Calculated properties

When O_i defect in amorphous In-Ga-Zn oxide, cation ratio In:Ga:Zn = 3:2:1 (at a site where it rests at charge 0 as a peroxide ion, with O bonded to In at 2.28 Å, In at 2.43 Å, In at 2.49 Å, and O bonded to In at 2.14 Å, In at 2.20 Å, In at 2.43 Å, Fermi level at the conduction band minimum, against ½O2) is calculated with HSE06 (remark: a learned potential made the glass; not checked against measurements, and a related check on crystals missed; a single hole may be bound too weakly; one site in one model; a lower form of another sort isn't counted), the formation energy (charge -1) is 0.19 eV. When an O atom (in C3H8O2Ti; bonded to C and Ti) of the adsorbed product of the step (O)2Ti(OiPr)2* + H2O → (O)2Ti(OH)(OiPr)* + iPrOH (earlier: Ti(OiPr)4 binds at O-H and loses OiPr as iPrOH, then the grafted group loses OiPr as iPrOH to another O-H) on hydroxylated anatase TiO₂(001) slab with 4.7 terminally bound OH per nm² of surface (coverage 0.78 × 10¹⁴ cm⁻²) is calculated with HSE06 ΔSCF on r2SCAN+rVV10 geometries (remark: its lab check passed, but had no case like this; the real surface's full reconstruction is left out; the product may have lower forms), the core-level O 1s binding energy (from the vacuum level of the adsorbate-free surface, calibrated to one measured line) is 536.50 eV and the core-level O 1s binding-energy shift (relative to the substrate's own line) is 0.74 eV. When an In atom (bonded to 5 O; 2.58 Å from the defect) at interstitial H (charge -1; as a hydroxyl; nearest metals Ga at 2.5 Å, Ga at 2.5 Å, In at 2.6 Å, In at 2.7 Å and In at 2.8 Å) in amorphous oxide with a metal composition of In:Ga:Zn = 4:1:1 is calculated with r²SCAN (remark: not checked against measurements; a learned potential made the glass; the structure isn't a minimum in HSE06; metals trap two of the electrons, and in HSE06 such forms are almost never as stable as charge +1; without the cell's charged background, about 0.2 eV higher per unit of positive charge; with the core hole its sign may differ), the initial-state In 1s binding-energy shift (relative to its element's mean in the defect-free film) is 0.45 eV and the initial-state In 1s binding-energy shift (relative to the same atom without the defect) is 0.41 eV. When a C atom (in C8H17N2Ni; bonded to H, N and 2 C; C-N 1.46 Å, C-C 1.52 to 1.53 Å) of the adsorbed product of the step O-H* + Ni(iPr-amd)2 → O-Ni(iPr-amd)* + HiPr-amd (iPr-amd = N,N'-diisopropylacetamidinato) on SiO₂(101) (α-cristobalite, single SiOH: 4.9 nm⁻²) (coverage 0.61 × 10¹⁴ cm⁻²) is calculated with r2SCAN ΔSCF on r2SCAN+rVV10 geometries (remark: its lab check passed, but had no case like this; the product may have lower forms), the core-level C 1s binding energy (from the vacuum level of the adsorbate-free surface, calibrated to one measured line) is 291.82 eV. We ran r2SCAN+rVV10 with HSE06 band edges on Ni(Cd) in zinc-blende cadmium telluride (dopant-favourable growth limit, (Δμ_Ni, Δμ_Cd) = (-0.01, -0.63) eV with respect to the elements) (remark: not checked against measurements) and found that its formation energy with Fermi level at valence band top (charge 0) is 0.86 eV, its formation energy with Fermi level at valence band top (charge -1) is 2.02 eV, its formation energy with Fermi level at valence band top (charge -2) is 4.16 eV and its formation energy with Fermi level in mid gap is 0.86 eV. When the reaction of [TaF(OH)₅]⁻ with HF in water to give [TaOF₂(OH)₂(H₂O)]⁻ and H₂O is calculated with ωB97M-V/SMD//B3LYP-D4 with no outer waters (remark: not checked against measurements, and ωB97M-V/SMD's mean absolute error on binding constants is 9.3 log units), the log10 of the equilibrium constant at 25 °C is 10.5 and the standard Gibbs energy of reaction at 25 °C is -60.0 kJ/mol. When the Si(Hf)–V(O) complex in monoclinic hafnium oxide (3-fold Hf-coordinated O site, mean distance 2.08 Å, total magnetic moment 1 μB for q = +1 and 0 μB for q = 0, metastable configuration for q = +1) is calculated with HSE06 (remark: one charge is never the lowest (negative U); the host also self-traps holes; such values missed their lab check), the emission width at 0 K (hole capture at charge 0) is 0.56 eV. We ran r²SCAN on an excess argon atom in a-Ru₅₀Ta₅₀ (in one cell, at the most stable site, with nearby atoms Ta 2.47, Ta 2.49, Ru 2.60, Ta 2.70, Ta 3.08 Å away, without zero-point energy) (remark: not checked against measurements; a learned potential made the glass) and found that its solution energy at the most stable site (per atom, from Ar gas) is 6.33 eV. We ran r2SCAN on HSE06 geometries on the Ge(La)–Ge(La) complex in A-type lanthanum oxide (charge -1, spin 1/2, about C1 symmetry, nucleus: La with 7 O at 2.30 to 2.93 Å, 3.82 Å from the atom with the most spin) (remark: this charge is never the stable one; the isotropic part lacks core polarization) and found that its isotropic ¹³⁹La hyperfine coupling a is 35.6 MHz and its axial ¹³⁹La hyperfine coupling b (A∥ = a + 2b) is 2.50 MHz. When gaseous AlH2Ph (name: dihydrido(phenyl)aluminium) is calculated with binary-encounter-Bethe (BEB) theory on G0W0 levels//ωB97X-D3(BJ) (remark: not checked against measurements), the total electron-impact ionization cross section at 70 eV is 18.1 Å², the total electron-impact ionization cross section at 100 eV is 17.3 Å², the total electron-impact ionization cross section at 200 eV is 13.3 Å², the total electron-impact ionization cross section at 500 eV is 7.63 Å² and the total electron-impact ionization cross section at 1000 eV is 4.58 Å². When the aqueous cleavage of the Si-O bond of Si(OH)3-OAs(OH)2 (a cluster model of arsenic-doped oxide) by H2PO4⁻ (3 further explicit waters, etchant at 1 mol/L, associative path) is calculated with ωB97M-V/SMD//B3LYP-D4 (remark: this method missed its lab check), the gas-phase electronic part of the Gibbs energy barrier at 25 °C is -111.2 kJ/mol, the continuum solvation part of the Gibbs energy barrier at 25 °C is 108.7 kJ/mol, the zero-point part of the Gibbs energy barrier at 25 °C is 1.8 kJ/mol, the thermal enthalpy part of the Gibbs energy barrier at 25 °C is -2.2 kJ/mol and the entropic (-TΔS) part of the Gibbs energy barrier at 25 °C is 59.6 kJ/mol. We ran PBEsol on HSE06 geometries on the Mg(Hf)–W(Hf) complex in HfZrO₄ (HZO) in Pc (polar orthorhombic phase, Hf and Zr in alternate (001) planes, charge +1, spin 1/2, about C1 symmetry, nucleus: Zr with 7 O at 2.02 to 2.28 Å, 2.28 Å from the atom with the most spin) (remark: the isotropic part is numerically unsure by about 3 MHz; the isotropic part lacks core polarization) and found that its isotropic ⁹¹Zr hyperfine coupling a is 8.68 MHz. When the transformation of surface-bound Mo(NH₃)Br into surface-bound Mo(HBr)(NH₂) on the Mo/N-terminated (001) facet of β-phase Mo₂N is calculated with RPBE//rev-vdW-DF2 (remark: the path's real top is probably higher; only an estimate, as no saddle converged), the activation barrier from the adsorbed reactant is 2.72 eV. We ran r2SCAN+rVV10 on rev-vdW-DF2 geometries on an ordered monolayer of the carboxylic acid C19H38O2 (R-COOH → RCOO* + H*, R = octadecyl, H* on a surface anion) on bare RuO2(110) (2.55 molecules per nm², 1 per cell) (remark: not checked against measurements; r2SCAN+rVV10's magnetism here may be an artefact) and found that its work function of the uncoated surface is 5.60 eV. When a shorted capacitor of wurtzite Al0.67Sc0.33N (0001) on Mo(110) and under W(110) (8 cation planes thick, ordered alloy with zigzag chains of the rarer cation, bcc Mo and bcc W strained to fit the film, abrupt single-domain model, polarized away from the top interface, planes counted from the interface that the polarization points away from) is calculated with r2SCAN+rVV10 (remark: not checked against measurements), the density of states at the Fermi level in cation plane 1 is 0.051 per eV per cation, the density of states at the Fermi level in cation plane 2 is 0.0050 per eV per cation, the density of states at the Fermi level in cation plane 3 is 0.00066 per eV per cation, the density of states at the Fermi level in cation plane 4 is 0.00012 per eV per cation, the density of states at the Fermi level in cation plane 5 is 0.00027 per eV per cation and the density of states at the Fermi level in cation plane 6 is 0.0014 per eV per cation. We ran transition-state theory on PBEsol on one Bi adatom at the A step of Pt(111), the step with a square microfacet (remark: the same calculation in r2SCAN+rVV10 missed its lab check on barriers) and found that its rate per path of descending the step by a hop (25 °C) is 490 s⁻¹, its rate per path of descending the step by a hop (100 °C) is 39000 s⁻¹, its rate per path of descending the step by a hop (250 °C) is 5.8e+06 s⁻¹ and its rate per path of descending the step by a hop (400 °C) is 9.3e+07 s⁻¹. We ran r2SCAN-D4//ωB97X-D3(BJ) on the gas-phase abstraction Ru(C2H5)Cp(CO)2 + O → Ru(C2H4)Cp(CO)2 + OH (remark: the same calculation in ωB97M-V missed its lab check on transition metals' reaction enthalpies) and found that its reaction enthalpy at 298 K is -75.4 kJ/mol. When a Ge dangling bond (backed by three Ge) with added SH near the interface of Al2O3 on Ge(001) (0.5 Å into the Ge from interface 2, the lower (001) face of Ge against Al2O3) is calculated with HISS (remark: one site in one model; the site was built around H, so may be tight; a lower structure may be missing; not checked against measurements), the binding energy (positive if bound) relative to a free SH radical (charge 0 before and after) is 1.90 eV, the binding energy (positive if bound) relative to a free SH radical (Fermi level at the VBM of Ge) is 1.90 eV, the binding energy (positive if bound) relative to a free SH radical (Fermi level at mid-gap of Ge) is 1.80 eV and the binding energy (positive if bound) relative to a free SH radical (Fermi level at the CBM of Ge) is 1.34 eV. We ran RPBE//r2SCAN+rVV10 on the ligand transfer F* + SiF2Cl2 → Cl* + SiF3Cl, which hands Cl to a top La atom (originally bonded to 9 F) on (0001) facet of LaF₃ (surface area of 1.33 nm² per cell) (remark: not checked against measurements; other bonds change too) and found that its reaction energy (from the most strongly bound state found to the separated products) is -0.35 eV. We ran r2SCAN+rVV10 on the band of the Ge-S stretch of S bonded to Ge and Mo (one mode per cell) at the reacting site after the step S-H* + MoO2Cl2 → S-MoO2Cl* + HCl on Ge(100)-(2×1), with one SH and one H on each dimer, and every SH on the same side of the row (1.3 nm² cell) (remark: not checked against measurements; the product may have lower forms) and found that its infrared intensity (per cell, field normal to the surface) is 3.6 km/mol. When strained SiO₂ etching by H₂PO₄⁻(aq) (ring cluster Si(OH)₂O(SiH₂O), Si-O bond broken at Si(OH)₂-O) (explicit solvation by 3 further H2O, 1 mol dm⁻³ etchant, by an associative mechanism) is calculated with r2SCAN-D4/SMD//B3LYP-D4 (remark: this method missed its lab check; the change with temperature is unreliable), the log10 of the Eyring rate per bond in s⁻¹ (80 °C, 1 mol/L of etchant) is 11.4 and the log10 of the Eyring rate per bond in s⁻¹ (160 °C, 1 mol/L of etchant) is 9.9. When Y–O bond cleavage in Y(OH)F(H₂O)-OY(OH)₂(H₂O) (a cluster model of Y₂O₃) by F⁻ in aqueous solution (3 extra explicit H2O, [etchant] = 1 M, incoming ligand coordinates to the metal first) is calculated with PBE0-D3(BJ)/SMD//B3LYP-D4 (remark: this method missed its lab check; in ωB97M-V/SMD it lies below a neighboring minimum, so is no barrier from that side; includes the metal's uptake of water; the metal may hold too few waters; forms with a further bridge, which can be much lower, were left out), the Gibbs energy of the second transition state relative to the separated reactants (Y-O breaks and H transfer, 25 °C) is -37.6 kJ/mol. We ran DD-RSH-CAM on Y(C) in Si₂CN₄ (silicon carbodiimide nitride) in Aea2 (remark: this method missed its lab check on levels) and found that its zero phonon line (electron capture at charge 0) is 3.74 eV, its relaxation energy (electron capture at charge 0) is 1.62 eV, its emission peak if radiative (electron capture at charge 0) is 2.12 eV and its emission width at 300 K (electron capture at charge 0) is 0.84 eV. We ran DD-PBE0 on HSE06 geometries on C on O's site in rutile SnO2 in P42/mnm (charge +3, spin 1/2, about C1 symmetry, nucleus: C with 2 O at 1.37 to 1.38 Å and 1 Sn at 2.18 Å, part of the defect and with the most spin) (remark: this charge is never the stable one; a lower, rearranged state exists) and found that its isotropic ¹³C hyperfine coupling a is 101 MHz, its axial ¹³C hyperfine coupling b (A∥ = a + 2b) is 51.9 MHz and its net spin on the atom (in its Voronoi cell) is 0.490 electrons. We ran ωB97M-V/SMD//B3LYP-D4 with no outer waters on the aqueous equilibrium [Au(C3H4N2)(OH)] + C3H3N2⁻ ⇌ [Au(C3H3N2)2]⁻ + H2O (ligand, in any protonation state: imidazole) (remark: this method missed its lab check; the method's mean absolute error on like measurements is 9.3 log units) and found that its log10 of the binding constant at 25 °C is 10.4 and its standard Gibbs energy of reaction at 25 °C is -59.6 kJ/mol. When an O atom (bonded to 3 In and 1 Zn; to 2 In and 2 Zn without the defect; 3.03 Å from the defect) at an O vacancy with one H 4.2 Å away (charge -1; as H on metal; the missing O was bonded to 2 In and 1 Zn; the metals nearest to the vacant site are In at 1.6 Å, In at 1.8 Å, Zn at 2.2 Å, Zn at 2.6 Å and In at 3.4 Å) in underdense amorphous InGaZnO₄ of density 5.24 g/cm³ is calculated with LAK on r2SCAN geometries (remark: such values missed their lab check; a learned potential made the glass; metals trap two of the electrons, and in HSE06 such forms are almost never as stable as charge +1), the quadrupole coupling C_Q of ¹⁷O is 2.03 MHz. We ran r2SCAN molecular dynamics on the recoil ejection of O from the surface of bixbyite Y₂O₃(111) fluorinated with 3.1 bridging F per nm² (PKA: O with 3 O–Y bonds to the surface, depth from topmost atom: 0.55 Å, E_PKA = 10.79 eV, direction: outward normal, cell: 1.94 nm², temperature: 0 K, one trajectory) and found that its gain in potential energy (at 48.38 fs) is 8.52 eV, its gain in potential energy (at 59.63 fs) is 8.80 eV and its gain in potential energy (at 71.72 fs) is 8.93 eV. When Si-alloyed polar Pca2₁ Hf₀.₇₅Zr₀.₂₅O₂ with Si on 3.12% of cation sites (fully relaxed, one Hf₂₃Zr₈SiO₆₄ special quasirandom structure (SQS), single-domain, x_1 along the long axis and x_3 along P, with P referenced to fluorite) is calculated with HSE06 (remark: not checked against measurements), the piezoelectric constant d33 is -2.3 pm/V, the piezoelectric constant d31 is -6.6 pm/V, the piezoelectric constant d32 is -1.2 pm/V, the piezoelectric constant d15 is -8.2 pm/V, the piezoelectric constant d24 is 8.1 pm/V and the piezoelectric constant d33,f of a clamped film (along c) is -3.98 pm/V. We ran rev-vdW-DF2//r2SCAN+rVV10 on the etch step *Al + *OH + HI(g) → *Al-I + H2O(g) (HI turning OH into H2O) on hydroxylated α-Al₂O₃(1-102) (4.1 nm⁻² terminal OH, 4.1 nm⁻² bridging OH) (simulation cell of 1.22 nm²) (remark: not checked against measurements; a better way to the gas may need less) and found that its desorption energy of the gaseous product is 1.33 eV. We ran r2SCAN ΔSCF on r2SCAN+rVV10 geometries on a Ga atom (in C2H5Ga; bonded to C, and to 3 Ta of the surface) of reacted GaEt3 (split into C2H5Ga (on Ta), C2H5 (on Ta), C2H4 (on Ta) and H (on Ta)) on uncovered (110) face of tantalum (coverage 0.81 × 10¹⁴ cm⁻²) (remark: not checked against measurements; other products may be lower) and found that its core-level Ga 2p3/2 binding-energy shift (relative to Ga bonded to 3 C in gaseous GaEt3, after adding the adsorbate-free surface's work function) is -1.99 eV, its initial-state part of the Ga 2p3/2 shift (relative to Ga bonded to 3 C in gaseous GaEt3, after adding the adsorbate-free surface's work function) is 1.40 eV and its final-state (screening) part of the Ga 2p3/2 shift (relative to Ga bonded to 3 C in gaseous GaEt3, after adding the adsorbate-free surface's work function) is -3.39 eV. When Ca/Hf co-doped SrTiO₃ perovskite (4 Ca replacing Sr and 4 Hf replacing Ti per 8 f.u.) (one SQS supercell relaxed to zero stress, P1 symmetry, pseudocubic a ≤ b ≤ c) is calculated with r2SCAN+rVV10 (remark: not checked against measurements; the perovskite cell's tilts and polarity may come from its cation order; omits the quantum motion that keeps real SrTiO3 non-polar; includes local shifts around the defects), the mean polar displacement of Ti along a is 0.020 Å, the mean polar displacement of Ti along b is 0.083 Å and the mean polar displacement of Ti along c is 0.038 Å. When the polar Pca2₁ phase of ZrO₂ with 12.5 cat.% Pr and compensating vacancies on 3.12% of O sites (fully relaxed, single Zr₂₈Pr₄O₆₂ SQS) is calculated with PBEsol (remark: not checked against measurements; the polar phase is strongly distorted), the Hill bulk modulus is 190 GPa and the Hill shear modulus is 80 GPa.